crystal	space group	theory	result
Y₃Ga₄Ge₂	P6̄2m	DFT (r2SCAN)	absorptive part of the interband relative permittivity at 0.5 eV 44; absorptive part of the interband relative permittivity at 0.75 eV 45; absorptive part of the interband relative permittivity at 1 eV 64; absorptive part of the interband relative permittivity at 1.25 eV 48; absorptive part of the interband relative permittivity at 1.5 eV 42; absorptive part of the interband relative permittivity at 2 eV 24
Yb₂Co₃O₈	C2	r2SCAN+U	me* at 5° from a 50 m_0